Calculated properties

compound & space group & functional & result \\
\hline
RbPuAu2Sb2 & P-3m1 & r2SCAN+rVV10 & avg. Bader vol. (Rb) 29.4 Å³; avg. Bader vol. (Pu) 21.7 Å³; avg. Bader vol. (Au) 28.5 Å³; avg. Bader vol. (Sb) 33.6 Å³ \\
Na3Ca3OsO8 & R-3m & r²SCAN & avg. Bader vol. (Na) 8.5 Å³; avg. Bader vol. (Ca) 12.1 Å³; avg. Bader vol. (Os) 9.5 Å³; avg. Bader vol. (O) 16.7 Å³ \\
Pu$_2$(CN$_2$)N$_2$ & P$\bar{3}$m1 & r²SCAN & avg. Bader vol. (Pu) 17.4 Å³; avg. Bader vol. (C) 7.9 Å³; avg. Bader vol. (N) 14.9 Å³ \\
(NH4)2RuCl6 & Fm-3m & r2SCAN+rVV10 & avg. Bader vol. (N) 14.5 Å³; avg. Bader vol. (H) 2.8 Å³; avg. Bader vol. (Ru) 12.4 Å³; avg. Bader vol. (Cl) 27.5 Å³ \\
Sr$_6$NiCu & P$\bar{3}$1c & r²SCAN & avg. Bader vol. (Sr) 36.3 Å³; avg. Bader vol. (Ni) 64.2 Å³; avg. Bader vol. (Cu) 61.6 Å³ \\
Na$_2$CrPuS$_4$ & P2/m & r²SCAN & avg. Bader vol. (Na) 9.2 Å³; avg. Bader vol. (Cr) 10.9 Å³; avg. Bader vol. (Pu) 19.3 Å³; avg. Bader vol. (S) 29.4 Å³ \\
UCr$_2$Cs$_2$Se$_6$ & No. 12 & r2SCAN+rVV10 & avg. Bader vol. (Cs) 36.8 Å³; avg. Bader vol. (Cr) 11.1 Å³; avg. Bader vol. (U) 20.4 Å³; avg. Bader vol. (Se) 32.8 Å³ \\
TlCuPuSe$_2$S & P2$_1$/m & r2SCAN+rVV10 & avg. Bader vol. (Tl) 30.1 Å³; avg. Bader vol. (Cu) 13.5 Å³; avg. Bader vol. (Pu) 19.5 Å³; avg. Bader vol. (Se) 30.4 Å³; avg. Bader vol. (S) 29.2 Å³ \\